According to r2SCAN+rVV10, the reaction O-VCl3* + H2O + H2O → O-VCl2(OH)* + HCl + H2O (co-reactant's ligand exchange; following O-H* + VCl4 → O-VCl3* + HCl; the grafted V is bonded to one O and one OH of the surface) on α-cristobalite SiO2(101) with 4.9 single silanols per nm² (1.63 nm² cell) has a length of the new V-O bond in the product of 1.82 Å.